{"formula": "AgLa3Rh", "sg": "Cmcm", "xc": "r2SCAN", "per-atom electron population of the occupied La(5d) states": 2.2, "occupied La 5d band center relative to the Fermi level [eV]": -1.65, "per-atom electron population of the occupied La(4f) states": 0.2, "occupied La 4f band center relative to the Fermi level [eV]": -1.82, "per-atom electron population of the occupied Rh(4d) states": 8.2, "occupied Rh 4d band center relative to the Fermi level [eV]": -2.85}
{"formula": "CoPd5Te", "sg": "P4/mmm", "xc": "r2SCAN", "per-atom electron population of the occupied Te(5p) states": 4.0, "occupied Te 5p band center relative to the Fermi level [eV]": -4.96}
{"formula": "Sc8CoCu2", "sg": "C2/m", "xc": "r2SCAN", "per-atom electron population of the occupied Sc(3d) states": 1.9, "occupied Sc 3d band center relative to the Fermi level [eV]": -1.28, "per-atom electron population of the occupied Co(3d) states": 7.9, "occupied Co 3d band center relative to the Fermi level [eV]": -2.01, "per-atom electron population of the occupied Cu(3d) states": 9.6, "occupied Cu 3d band center relative to the Fermi level [eV]": -3.47}
{"formula": "BHf3In", "sg": "Pm-3m", "xc": "r2SCAN", "per-atom electron population of the occupied Hf(5d) states": 2.9, "occupied Hf 5d band center relative to the Fermi level [eV]": -2.37, "per-atom electron population of the occupied In(5s) states": 1.1, "occupied In 5s band center relative to the Fermi level [eV]": -6.35, "per-atom electron population of the occupied In(5p) states": 2.6, "occupied In 5p band center relative to the Fermi level [eV]": -2.44}
{"formula": "Cl6GaTl5", "sg": "C2/m", "xc": "r²SCAN+rVV10", "per-atom electron population of the occupied Tl(6s) states": 1.9, "normalized first moment of the occupied Tl 6s projected density of states about the VBM [eV]": -3.84, "per-atom electron population of the occupied Tl(6p) states": 0.8, "per-atom electron population of the occupied Ga(4s) states": 1.9, "normalized first moment of the occupied Ga 4s projected density of states about the VBM [eV]": -2.86, "per-atom electron population of the occupied Ga(4p) states": 0.8}
{"formula": "SrRh4B", "sg": "P6/mmm", "xc": "r2SCAN", "per-atom electron population of the occupied Rh(4d) states": 8.3, "occupied Rh 4d band center relative to the Fermi level [eV]": -2.48, "per-atom electron population of the occupied B(2p) states": 2.4, "occupied B 2p band center relative to the Fermi level [eV]": -4.41}
{"formula": "Ga3La10Sb3", "sg": "P-62m", "xc": "r2SCAN", "per-atom electron population of the occupied La(5d) states": 2.1, "occupied La 5d band center relative to the Fermi level [eV]": -1.48, "per-atom electron population of the occupied La(4f) states": 0.1, "occupied La 4f band center relative to the Fermi level [eV]": -1.13, "per-atom electron population of the occupied Ga(4s) states": 1.3, "occupied Ga 4s band center relative to the Fermi level [eV]": -5.54}
{"formula": "ScRh2Sn", "sg": "P4/mmm", "xc": "r2SCAN", "per-atom electron population of the occupied Sn(5p) states": 2.7, "occupied Sn 5p band center relative to the Fermi level [eV]": -4.31}
{"formula": "C8H5NiS5", "sg": "P2_1", "xc": "r²SCAN+rVV10", "per-atom electron population of the occupied Ni(3d) states": 8.5, "normalized first moment of the occupied Ni 3d projected density of states about the VBM [eV]": -2.77, "per-atom electron population of the occupied C(2p) states": 3.1, "per-atom electron population of the occupied H(1s) states": 0.7, "normalized first moment of the occupied H 1s projected density of states about the VBM [eV]": -7.63, "per-atom electron population of the occupied S(3p) states": 4.0}
{"formula": "Ru2SiZn", "sg": "Cmcm", "xc": "r2SCAN", "per-atom electron population of the occupied Ru(4d) states": 7.7, "occupied Ru 4d band center relative to the Fermi level [eV]": -2.41, "per-atom electron population of the occupied Zn(3d) states": 9.9, "occupied Zn 3d band center relative to the Fermi level [eV]": -7.23, "per-atom electron population of the occupied Si(3p) states": 2.7, "occupied Si 3p band center relative to the Fermi level [eV]": -4.44}
{"formula": "PbGa2Br4", "sg": "Cmmm", "xc": "r²SCAN+rVV10", "per-atom electron population of the occupied Br(4p) states": 5.3, "normalized first moment of the occupied Br 4p projected density of states about the VBM [eV]": -3.34}
{"formula": "gibbsite Al(OH)3", "sg": "P21/c", "xc": "r²SCAN+rVV10", "per-atom electron population of the occupied Al(3p) states": 0.7, "normalized first moment of the occupied Al 3p projected density of states about the VBM [eV]": -3.89, "per-atom electron population of the occupied O(2p) states": 5.1, "normalized first moment of the occupied O 2p projected density of states about the VBM [eV]": -2.76, "per-atom electron population of the occupied H(1s) states": 0.3, "normalized first moment of the occupied H 1s projected density of states about the VBM [eV]": -5.66}